First-principles data

- PdAuSn intermetallic (space group I4mm), (110) facet, 10.0 Å thick film: HSE06 calculated energy gap 0.00 eV
- K2AlF6 (potassium aluminum fluoride), (10-10) slab, ≈10-Å-thick layer with the outermost K substituted by Cs, indices in the ordered crystal's lattice basis: WC calculated energy gap 0.00 eV